[HISS] interstitial C near the SiO2/4H-SiC interfaces on both polar faces (model 3), depth 5.4 Å into 4H-SiC measured from interface 2, the (000-1) C face of 4H-SiC facing SiO2, 1 C and 2 Si bonding partners at charge +2, 4 Si at charge -2 (remark: one site in one model; the defect moves or rebonds away from this site; its depth differs with its charge; the same calculation in HSE06 missed its lab check): (-1/-2) charge transition level above the VBM of 4H-SiC = 3.39 eV